- Li2TaNbO6 (R3, No. 146), neutral F_i, 40-atom cell: mBJ net spin magnetisation per cell 1 μ_B, maximum local spin moment 0.181 μ_B
- Sc3In2AlN6 (P3m1, No. 156), neutral Va_In (site 2 of 2), 36-atom cell: vdW-DF-cx net spin magnetisation per cell 3 μ_B, maximum local spin moment 0.812 μ_B